Computed values

| Crystal | Symmetry | System | Theory | Remark | Isotropic hyperfine constant a_iso of ¹³⁹La [MHz] | Axial component T of the ¹³⁹La A-tensor (A∥ = a_iso + 2T) [MHz] |
|---|---|---|---|---|---|---|
| HfZrO₄ | Pc | C(O)–La(Zr), polar orthorhombic phase, Hf and Zr in alternate (001) planes, charge 0, spin 1/2, on the O site with 1 Hf and 2 Zr at a mean 2.11 Å, about C1 symmetry, nucleus: La with 7 O at 2.33 to 2.97 Å and 1 C at 2.53 Å, part of the defect, 2.53 Å from the atom with the most spin | DFT-HSE06 | the isotropic part lacks core polarization | -36.0 | 7.26 |